Calculated properties

When an O atom (bonded to 1 In, 1 Ga and 1 Zn; 3.38 Å from the defect) at interstitial H (charge -1; as a hydroxyl; nearest metals Ga at 2.4 Å, Zn at 2.5 Å, Zn at 2.9 Å, Zn at 2.9 Å and Ga at 3.1 Å) in amorphous InGaZnO4 cooled from the melt at 3 K/ps is calculated with LAK on r²SCAN geometries (remark: such values missed their lab check; a learned potential made the glass; metals trap two of the electrons, and in HSE06 such forms are almost never as stable as charge +1), the ¹⁷O C_Q is 4.26 MHz.